DFT results

OH-terminated amorphous HfO2 (6.7 OH nm⁻²), reaction C8H18O3P* + H2O → OctPO3H2 + OH* at a full inhibitor layer of octylphosphonic acid (bound by OctPO3H2 + OH* → PC8H17O3* + H* + H2O; 5.0 per nm²), surface cell area 1.19 nm² / ωB97M-V//r²SCAN+rVV10 (remark: r2SCAN+rVV10 missed its lab check on layers' densities and losses; a higher saddle may lie on the way; an unconfirmed saddle; one patch of a glass that a learned potential made; other bonds change too; the top comes before the co-reactant splits) / activation barrier relative to the adsorbed state 1.06 eV / energy of the transition state with respect to the separated reactants 0.79 eV
bare TiN(100) surface, reaction [C5H7O2]* + Ru(cymene)(chd) → [C5H7O2]Ru(cymene)* + chd (Ru(cymene)(chd) = (1,3-cyclohexadiene)(p-cymene)ruthenium) at a full inhibitor layer of acetylacetone (enol) (bound by Hacac → C5H7O2* + ½ H2; 3.4 per nm²), less one molecule per cell,, surface cell area 1.78 nm² / rev-vdW-DF2//r²SCAN+rVV10 (remark: not checked against measurements; a higher saddle may lie on the way; from a constrained structure, not a true saddle; its electronic state is in doubt) / activation barrier relative to the adsorbed state 2.98 eV